Computed values

Task: estimate the r2SCAN ΔSCF result for the Li-In pair (Li$_{\mathrm{i}}$–In$_{\mathrm{Si}}$) in diamond cubic silicon (charge 0, atom: Li with 9 Si at 2.49 to 2.77 Å and 1 In at 2.50 Å, part of the defect) (remark: such values missed their lab check, which had only other elements; one k-point can split like atoms by about 0.3 eV).
Answer: ΔE$_{B}$(Li 1s) relative to Li_i (q = +1) -0.47 eV, initial-state Li 1s binding-energy shift with respect to the Li interstitial with charge +1 -0.48 eV and final-state contribution to the Li 1s core-level shift relative to interstitial Li in charge state +1 0.01 eV